DFT results

theta-Al₂O₃(110) surface, 5.7 Å thick film; DFT (PBEsol); surface energy 1.57 J/m2 [experiment: Al2O3 (phase not stated): mean surface energy 0.905 J/m² (face)]
In2AlAs2Sb (space group Imm2), (010) surface, 6.4 Å film; DFT-LDA; surface energy 0.70 J/m2
HfWN2 (space group P-6m2), (11-20) surface, 4.4 Å film; PET-OMat-S (machine-learned potential); surface energy 2.03 J/m2
AgInSn (space group P3m1), (11-20) surface, 5.0 Å film; PET-OMat-S (machine-learned potential); surface energy 0.40 J/m2
hexagonal ZrSiC₂(101̄0) surface (space group P6₃mc, #186), 5.7 Å thick film; DFT (PBE) (remark: doubtful: it includes the strain energy of another functional's geometry); surface energy 1.41 J/m2
K2PtSi2 (space group P-3m1), (11-20) surface, 11.5 Å film; DFT (PBE) (remark: doubtful: the cells may differ in a second way, such as a distortion that only some of them made, so their differences needn't come from the stated change); surface energy 0.15 J/m2
trigonal TiW₂(112̄0) surface (space group P3̄m1, #164), 11.1 Å thick film; DFT (PBE) (remark: doubtful: it includes the strain energy of another functional's geometry); surface energy 2.68 J/m2
VGe2 (space group P6222), (0001) surface, 6.6 Å film; DFT (PBEsol); surface energy 1.78 J/m2
orthorhombic Sr₂Ca₂SiGe(100) surface (space group Pmn2₁, #31), 4.9 Å thick film; DFT (PBE) (remark: doubtful: it includes the strain energy of another functional's geometry); surface energy 0.70 J/m2
cubic Li₂O(111) surface (space group Fm3̄m, #225), 16.0 Å thick film; DFT (PBE); surface energy 0.53 J/m2
GaSe (space group P63/mmc), (11-20) surface, 7.7 Å film; DFT (PBE); surface energy 0.05 J/m2
orthorhombic NiAl₂(001) surface (space group Immm, #71), 4.0 Å thick film; r2SCAN meta-GGA (remark: doubtful: it includes the strain energy of another functional's geometry); surface energy 1.73 J/m2
cubic Mg₃Sc(111) surface (space group Pm3̄m, #221), 5.2 Å thick film; DFT (PBE); surface energy 0.93 J/m2
body-centered cubic K(111) surface, 9.0 Å thick film; DFT (PBEsol); surface energy 0.15 J/m2 [experiment: K (bcc, Im-3m): mean surface energy 0.149 J/m²]
monoclinic Sc₃Al₂N₅(100) surface (space group C2/m, #12), 13.2 Å thick film; DFT (PBE) (remark: doubtful: it includes the strain energy of another functional's geometry); surface energy 3.04 J/m2
orthorhombic ScGaO₃(001) surface (space group Pnma, #62), 10.0 Å thick film; MACE-MPA-0 (machine-learned potential); surface energy 1.43 J/m2
monoclinic KVSe₂(001) surface (space group C2/c, #15), 5.2 Å thick film; SevenNet-l3i5 (machine-learned potential); surface energy 0.43 J/m2
monoclinic VCrPt₄(100) surface (space group C2/m, #12), 12.6 Å thick film; MACE-MPA-0 (machine-learned potential) (remark: not the ground state); surface energy 2.04 J/m2
wurtzite AlAs(112̄0) surface, 6.1 Å thick film; PET-MAD-S 1.6 (machine-learned potential); surface energy 0.80 J/m2
rhombohedral Zn₅Se₂Te₃(112̄0) surface (space group R3m, #160), 4.2 Å thick film; DFT (PBEsol); surface energy 0.27 J/m2
cubic VPtSi(110) surface (space group F4̄3m, #216), 8.2 Å thick film; DFT (PBEsol); surface energy 1.94 J/m2
tetragonal AgGaS₂(110) surface, 4.1 Å thick film; r2SCAN meta-GGA; surface energy 0.39 J/m2
tetragonal CoAl₃(110) surface (space group P4/mmm, #123), 5.8 Å thick film; DFT (PBEsol); surface energy 1.82 J/m2
NiCuAl2 (space group Imm2), (100) surface, 4.1 Å film; DFT (PBE) (remark: doubtful: it includes the strain energy of another functional's geometry); surface energy 1.55 J/m2